amorphous InGaZnO4 of low density (5.24 g/cm³), Ga atom (bonded to 4 O at 1.81 to 1.85 Å) (the higher in coupling of 2 such), defect-free, quenched sample 8
functional: r²SCAN with semicore states
remark: such values missed their lab check; a learned potential made the glass
quadrupole coupling C_Q of ⁷¹Ga: 13.5 MHz